Computed values

- Pd<sub>5</sub>Ag<sub>3</sub> [Imm2, No. 44]: PET-MAD-S 1.6 (machine-learned potential) mixing enthalpy (reference states: Ag and Pd, both in space group P63/mmc) -35.04 meV/atom